Simulation summary

According to HSE06 hybrid DFT, Ga₂InScO₆ (R3) (remark: doubtful: it includes the strain energy of another functional's geometry) has an enthalpy of mixing ΔH_mix from the R3c end members ScGaO₃ and InGaO₃ of 3.185 meV/atom.